## Mo₂Si₃C₅ (#44), (010)-oriented surface, 15.3 Å thick
PET-MAD-S 1.6 (machine-learned potential) results
surface energy per unit area: 1.75 J m⁻²